GaSb (F-43m) with Si on 1.56% of the Ga sites (2.7×10²⁰ cm⁻³), periodic array of neutral dopants, at the undoped r2SCAN+rVV10 lattice, no spin-orbit coupling
functional: TASK on r2SCAN geometries
remark: not checked against measurements
energy of the conduction valley at L relative to the band edge (undoped host): 0.217 eV
change on doping in the energy of the conduction valley at L relative to the band edge: 0.036 eV
energy of the conduction valley at 0.81 of the way from Γ to X relative to the band edge (undoped host): 0.670 eV
change on doping in the energy of the conduction valley at 0.81 of the way from Γ to X relative to the band edge: 0.010 eV

Mg-doped AlSb (F-43m, 6.25% of Al sites substituted, 1.1×10²¹ cm⁻³), without spin-orbit coupling, r2SCAN+rVV10 cell size and shape kept as before doping, periodically spaced neutral dopants
functional: r2SCAN meta-GGA
remark: not checked against measurements
energy of the conduction valley at L relative to the band edge (undoped host): 0.229 eV
change on doping in the energy of the conduction valley at L relative to the band edge: 0.059 eV
energy of the conduction valley at Γ relative to the band edge (undoped host): 0.626 eV
change on doping in the energy of the conduction valley at Γ relative to the band edge: 0.066 eV

O-doped AlSb (F-43m, 5.4×10²⁰ cm⁻³, 3.12% of Sb sites substituted), neutral dopants repeated periodically, r2SCAN-rVV10 lattice constants of the undoped host, site symmetry 3m, SOC neglected
functional: HSE06 on r2SCAN geometries
remark: not checked against measurements
energy of the conduction valley at L relative to the band edge (undoped host): 0.191 eV
change on doping in the energy of the conduction valley at L relative to the band edge: 0.060 eV
energy of the conduction valley at Γ relative to the band edge (undoped host): 0.527 eV

In-doped ZnTe (F-43m, 6.25% of Zn sites substituted, 1.1×10²¹ cm⁻³), without spin-orbit coupling, r2SCAN+rVV10 cell size and shape kept as before doping, periodically spaced neutral dopants
functional: HSE06 on r2SCAN geometries
remark: not checked against measurements; its carriers are neither clearly free nor bound
energy of the conduction valley at L relative to the band edge (undoped host): 0.398 eV

S-doped GaSb (F-43m, 2.7×10²⁰ cm⁻³, 1.56% of Sb sites substituted), without spin-orbit coupling, r2SCAN+rVV10 cell size and shape kept as before doping, periodically spaced neutral dopants
functional: TASK on r2SCAN geometries
remark: not checked against measurements
energy of the conduction valley at L relative to the band edge (undoped host): 0.217 eV
energy of the conduction valley at 0.81 of the way from Γ to X relative to the band edge (undoped host): 0.670 eV

ZnTe (F-43m) with Sb on 3.12% of the Te sites (5.6×10²⁰ cm⁻³), periodic array of neutral dopants, at the undoped r2SCAN+rVV10 lattice, no spin-orbit coupling
functional: LAK on r2SCAN geometries
remark: not checked against measurements
energy of the conduction valley at L relative to the band edge (undoped host): 0.255 eV
change on doping in the energy of the conduction valley at L relative to the band edge: -0.006 eV